{"formula": "BaMg2Hf2O7", "sg": "I4/mmm", "xc": "DFT (r2SCAN)", "absolute value of the nuclear quadrupole coupling constant of magnesium [MHz]": 5.64, "maximum magnesium nuclear quadrupole resonance (NQR) frequency [MHz]": 1.69, "principal component of the electric field gradient at the hafnium site [×10²¹ V/m²]": -0.72, "asymmetry parameter of the electric field gradient at Hf": 0.00, "absolute value of the nuclear quadrupole coupling constant of hafnium [MHz]": 58.5, "maximum hafnium nuclear quadrupole resonance (NQR) frequency [MHz]": 12.5}
{"formula": "Ra2OBrF", "sg": "#156", "xc": "r²SCAN+rVV10", "absolute value of the nuclear quadrupole coupling constant of bromine [MHz]": 22.8, "maximum bromine nuclear quadrupole resonance (NQR) frequency [MHz]": 11.4, "principal component of the electric field gradient at the fluorine site [×10²¹ V/m²]": -0.48, "asymmetry parameter of the electric field gradient at F": 0.00}
{"formula": "Ca2PdGe", "sg": "Amm2", "xc": "DFT (r2SCAN)", "absolute value of the nuclear quadrupole coupling constant of germanium [MHz]": 13.1, "maximum germanium nuclear quadrupole resonance (NQR) frequency [MHz]": 2.18}
{"formula": "CsNiPS4", "sg": "#140", "xc": "r²SCAN+rVV10", "absolute value of the nuclear quadrupole coupling constant of sulfur [MHz]": 26.3, "maximum sulfur nuclear quadrupole resonance (NQR) frequency [MHz]": 14.3}
{"formula": "MnNiRh3", "sg": "Pnma", "xc": "DFT (r2SCAN)", "absolute value of the nuclear quadrupole coupling constant of nickel [MHz]": 3.75, "maximum nickel nuclear quadrupole resonance (NQR) frequency [MHz]": 1.96}
{"formula": "Sr2CaAu6", "sg": "#191", "xc": "DFT (r2SCAN)", "absolute value of the nuclear quadrupole coupling constant of calcium [MHz]": 0.288, "maximum calcium nuclear quadrupole resonance (NQR) frequency [MHz]": 0.062}
{"formula": "SrHCl", "sg": "P4/nmm", "xc": "DFT (r2SCAN)", "absolute value of the nuclear quadrupole coupling constant of hydrogen [MHz]": 0.0005, "maximum hydrogen nuclear quadrupole resonance (NQR) frequency [MHz]": 0.0004, "principal component of the electric field gradient at the chlorine site [×10²¹ V/m²]": -1.22, "asymmetry parameter of the electric field gradient at Cl": 0.00, "absolute value of the nuclear quadrupole coupling constant of chlorine [MHz]": 2.41, "maximum chlorine nuclear quadrupole resonance (NQR) frequency [MHz]": 1.20}
{"formula": "HfTaAlC", "sg": "#187", "xc": "DFT (r2SCAN)", "absolute value of the nuclear quadrupole coupling constant of tantalum [MHz]": 578, "maximum tantalum nuclear quadrupole resonance (NQR) frequency [MHz]": 124, "principal component of the electric field gradient at the carbon site [×10²¹ V/m²]": 0.13, "asymmetry parameter of the electric field gradient at C": 0.00}
{"formula": "RuSb", "sg": "#62", "xc": "DFT (r2SCAN)", "absolute value of the nuclear quadrupole coupling constant of antimony [MHz]": 156, "maximum antimony nuclear quadrupole resonance (NQR) frequency [MHz]": 42.5}
{"formula": "Tl2Ag2ThS4", "sg": "#12", "xc": "r²SCAN+rVV10", "absolute value of the nuclear quadrupole coupling constant of thorium [MHz]": 1342, "maximum thorium nuclear quadrupole resonance (NQR) frequency [MHz]": 382}
{"formula": "Rb2Cu(H2P2O7)2·2H2O", "sg": "#2", "xc": "r²SCAN+U", "absolute value of the nuclear quadrupole coupling constant of copper [MHz]": 130, "maximum copper nuclear quadrupole resonance (NQR) frequency [MHz]": 65.3}
{"formula": "Mg2BiN", "sg": "#166", "xc": "DFT (r2SCAN)", "absolute value of the nuclear quadrupole coupling constant of bismuth [MHz]": 1149, "maximum bismuth nuclear quadrupole resonance (NQR) frequency [MHz]": 192, "principal component of the electric field gradient at the nitrogen site [×10²¹ V/m²]": 1.69, "asymmetry parameter of the electric field gradient at N": 0.00, "absolute value of the nuclear quadrupole coupling constant of nitrogen [MHz]": 0.838, "maximum nitrogen nuclear quadrupole resonance (NQR) frequency [MHz]": 0.628}
{"formula": "Cu2GeO3", "sg": "#44", "xc": "DFT (r2SCAN)", "absolute value of the nuclear quadrupole coupling constant of germanium [MHz]": 24.4, "maximum germanium nuclear quadrupole resonance (NQR) frequency [MHz]": 3.81}
{"formula": "Rh8InSb2", "sg": "Immm", "xc": "DFT (r2SCAN)", "absolute value of the nuclear quadrupole coupling constant of antimony [MHz]": 61.7, "maximum antimony nuclear quadrupole resonance (NQR) frequency [MHz]": 18.0}
{"formula": "Zr2Ni2Pd", "sg": "#127", "xc": "DFT (r2SCAN)", "absolute value of the nuclear quadrupole coupling constant of nickel [MHz]": 30.7, "maximum nickel nuclear quadrupole resonance (NQR) frequency [MHz]": 15.4, "principal component of the electric field gradient at the palladium site [×10²¹ V/m²]": 9.89, "asymmetry parameter of the electric field gradient at Pd": 0.00, "absolute value of the nuclear quadrupole coupling constant of palladium [MHz]": 158, "maximum palladium nuclear quadrupole resonance (NQR) frequency [MHz]": 47.3}
{"formula": "C8H20BNaO4", "sg": "#18", "xc": "r²SCAN+rVV10", "absolute value of the nuclear quadrupole coupling constant of boron [MHz]": 0.243, "maximum boron nuclear quadrupole resonance (NQR) frequency [MHz]": 0.121}